Simulation summary

SCAN predicts that Zr₇ScPb₈ in No. 8 (remark: doubtful: it includes the strain energy of another functional's geometry) has a mixing enthalpy with respect to Pnma ScPb and Pnma ZrPb of -3.011 meV atom⁻¹.
HSE06 predicts that Fe substituting for V in TiV2Si6 in C222 (1 in 8) has a substitution energy E_sub of 2.66 eV.
Stillinger-Weber (force field) gives Zn₃S₂Se in No. 157 an average volume per atom of 21.0 Å³/atom.
r²SCAN predicts that a (11-20) slab of NaIrS₂ in No. 164 (7.3 Å film) has an electron affinity (EA) of 4.09 eV.
PBEsol predicts that the (11-20) surface of BaLaTe2 in R-3m (11.6 Å film) has a surface energy of 0.66 J/m^2.
MACE-MPA-0 (machine-learned potential) predicts that Sb substituting for Ge (site 2 of 4) in Sc2Nb3Ge3 in Amm2 (1 in 12) has a substitution energy E_sub of 0.62 eV.
r²SCAN predicts that MoRh₂Co in No. 38 has a unit-cell edge length a of 4.286 Å, a lattice constant b of 5.371 Å, a lattice constant c of 9.299 Å, a density of 11.19 g/cm^3, a mean nearest-neighbour distance of 2.615 Å and a mean bond length at the Co site for 12-fold coordination of 2.658 Å.
HISS predicts that YB₂C₂ in No. 140 has an average DOS within approximately ±0.4 eV of the Fermi level of 0.143 states/eV per atom.